{"compound": "Co(CH2CHCH2)(CO)3 adsorbed on Co/Si-terminated CoSi(100) precovered with 6.4 Cl per nm²", "system": "1.56 nm² cell", "method": "rev-vdW-DF2", "remark": "the surface itself rearranges; the layer rearranges into a higher form than its reference, and a lower one may exist", "shortest Co–Si bond length between adsorbate and surface [angstrom]": 2.15, "shortest bond from adsorbate Co to surface Co [angstrom]": 2.57, "shortest C–Co bond length between adsorbate and surface [angstrom]": 1.82, "shortest O–Si bond length between adsorbate and surface [angstrom]": 1.80, "d_max(Co-C) within the adsorbate [angstrom]": 2.21, "longest carbon-carbon bond length in the adsorbate [angstrom]": 1.45}